1. FeSO4 (ferrous sulfate) (Pmn21), neutral O vacancy (site 1 of 3), 24-atom simulation cell: HSE (remark: not the ground state) computed maximum gap around the Fermi energy 3.910 eV, computed HOMO-LUMO energy gap ΔEHL 3.910 eV, total spin moment ms of the cell 16 μB, maximum site-projected spin moment 3.640 μB
2. Ba2ZnO3 (C2/c), Mn substituting for Zn, 1 in 4: GGA-PBEsol total spin moment ms of the cell 5 μB
3. A15 Nb3Ge (Pm-3n), V substituting for Nb, 1 in 24: GGA-PBEsol DOS near EF (about ±0.4 eV) 1.108 states/eV per atom
4. NbW (Cmmm): HSE (remark: doubtful: it includes the strain energy of another functional's geometry) formation energy per atom -0.04 eV per atom
5. As2PY3 (Immm): GGA-PBEsol average volume per atom 23.2 Å³/atom
6. AlFe2 (I4/mmm), (100) facet, 4.3-Å-thick slab: HSE DOS near EF (about ±0.2 eV) 0.304 states/eV per atom, spin polarization near the Fermi level 27.68 %, maximum site-projected spin moment 3.094 μB
7. Au2PdSb2Sn2 (C2/m), (110) facet, 11.8-Å-thick slab: AM05 (remark: doubtful: it includes the strain energy of another functional's geometry) surface energy per unit area 0.74 J/m^2
8. Pd2Si2Y (I4/mmm), (100) facet, 12.3-Å-thick slab: MS-PBEl (remark: doubtful: it includes the strain energy of another functional's geometry) surface energy per unit area 1.63 J/m^2
9. orthorhombic perovskite barium titanate, substitutional As on the O site (next to 2 Ti), 1/24 substitution: DFT-LDA total spin moment ms of the cell 1.001 μB, maximum site-projected spin moment 0.324 μB
10. Ir6Ti5V (Immm), (001) facet, 18.2-Å-thick slab: vdW-DF-cx computed VBM–CBM gap 0.00 eV
11. Sc3Ru2In3 (P31m), neutral Sc-on-In antisite, 24-atom cell: GGA-PBEsol DOS near EF (about ±0.4 eV) 0.694 states/eV per atom
12. GeLa2MgO6 (R-3), substitutional K on the La site, 1/6 substitution: GGA-PBEsol substitution energy 8.29 eV
13. Cu3Pd2 (C2/m), neutral interstitial O, 30-atom cell, Cu-rich growth conditions: WC (remark: doubtful: it includes the strain energy of another functional's geometry) energy of formation 0.12 eV
14. Ag8Cu (P-31m): MEAM (force field) (remark: without LO-TO splitting) ω_max(Γ) 163 cm⁻¹
15. HfPtGe (Pnma), Si substituting for Ge, 1 in 8: HSE computed HOMO-LUMO energy gap ΔEHL 0.000 eV
16. Al3GaP2Sb2 (Cm), (010) facet, 10.3-Å-thick slab: r2SCAN+D3(BJ) CBM depth below vacuum 4.33 eV